Computed values

CaPt2 (P63/mmc) was studied in r²SCAN, where its bulk modulus K equals 145 GPa.